First-principles data

YSiTe3 (space group R-3, no. 148) was studied in r2SCAN+rVV10, where its mean atomic volume equals 33.1 Å3/atom. Cs2Li2SiO4 (space group P-1, no. 2) was studied in HSE06, where its calculated direct gap Eg^dir equals 5.69 eV and its calculated Eg (with SOC) equals 5.53 eV.